crystal, symmetry, method, remark, maximum local magnetic moment [μ_B], μ_0M_s [T], ferromagnetic stabilization energy relative to the lowest competing magnetic order [meV per magnetic atom]
gadolinium tungstate (Gd2W3O12), No. 60, r2SCAN, the magnetic order is undecided, 6.86, 0.00, 0.0